Calculated properties

Q: What does PET-OMat-S+D3(BJ) (machine-learned potential) give for Bi2OS2 in #129?
A: The shear modulus (Hill average) is 27.58 GPa, the Young's modulus (Hill average) is 72.78 GPa, the elastic constant C11 is 135.9 GPa, the elastic constant C12 is 81.91 GPa, the elastic constant C13 is 38.80 GPa and the elastic constant C33 is 70.92 GPa.

Task: estimate the SevenNet-0 (machine-learned potential) result for PbCdSe2 in R-3m.
Answer: shear modulus (Hill average) 19.92 GPa, Young's modulus (Hill average) 53.36 GPa, elastic constant C11 76.04 GPa, elastic constant C12 43.98 GPa, elastic constant C13 42.24 GPa and elastic constant C33 90.49 GPa

Q: What does MACE-MPA-0 (machine-learned potential) give for Cr4InAuTe8 in #216?
A: The shear modulus (Hill average) is 18.55 GPa, the Young's modulus (Hill average) is 49.86 GPa, the elastic constant C11 is 71.54 GPa, the elastic constant C12 is 44.07 GPa and the elastic constant C44 is 22.69 GPa.

Task: estimate the PET-OMAD-S (machine-learned potential) result for WMoO6 in P21.
Answer: shear modulus (Hill average) 45.70 GPa, Young's modulus (Hill average) 110.8 GPa, Poisson's ratio (Hill average) 0.212, longitudinal speed of sound in a polycrystal 4.687 km/s, transverse speed of sound in a polycrystal 2.833 km/s and elastic Debye temperature 389.7 K